DFT results

Q: What does DFT-PBEsol give for the (001) facet of Cs$_{2}$O in Pnnm, no. 58 (thickness t = 6.3 Å)?
A: The electron affinity is 1.47 eV.
In experiments on Cs2O (R-3m), the electron affinity is 0.6 eV.

Q: What does DFT-PBEsol give for neutral interstitial Al in ordered AlP$_{0.75}$As$_{0.25}$ in R3m, no. 160 (48-atom simulation cell, with respect to the elemental phases)?
A: The formation energy is 3.53 eV.

Q: What does rev-vdW-DF2 give for a sheet of TaWS3Se in C2/m (2 layers)?
A: The calculated band gap is 0.00 eV.

Q: What does SevenNet-0+D3(BJ) (machine-learned potential) give for a 2D form of β-ZrNCl (2-layer)?
A: The cleavage energy is 0.28 J/m2.

Q: What does DFT (LDA) give for the (001) surface of Mn in P4132 (7.4 Å film) (remark: doubtful)?
A: The surface energy is 3.85 J/m2.

Q: What does DFT-PBE give for Rh?
A: The density of states within about 0.2 eV of the Fermi level is 1.265 states/eV per atom and the mean Fermi velocity is 6.232 10⁵ m/s.

Task: estimate the DFT-PBE result for Zn$_{3}$SeTe$_{2}$ in F222, no. 22.
Answer: lattice constant a 6.040 Å, lattice constant b 6.045 Å, lattice constant c 18.06 Å, density 5.341 g/cm³, mean distance to the nearest neighbour 2.594 Å and mean distance from Se to its 4 nearest neighbours 2.534 Å

Q: What does PBEsol+D3(BJ) give for a neutral missing Te atom (site 1 of 2) in InTe in P$\bar{6}$m2, no. 187 (32-atom supercell, Te-rich conditions) (remark: doubtful: it includes the strain energy of another functional's geometry)?
A: The formation energy is 2.52 eV.